Simulation summary

Within HSE06 hybrid DFT, hexagonal AgTmSi (P-62m) is found to have an intrinsic a-axis thermopower at 300 K of -3 μV K⁻¹, an intrinsic a-axis thermopower at 600 K of 1 μV K⁻¹, an intrinsic a-axis thermopower at 900 K of 9 μV K⁻¹, an intrinsic Seebeck coefficient along the c axis at 300 K of -23 μV K⁻¹, an intrinsic Seebeck coefficient along the c axis at 600 K of -28 μV K⁻¹ and an intrinsic Seebeck coefficient along the c axis at 900 K of -26 μV K⁻¹.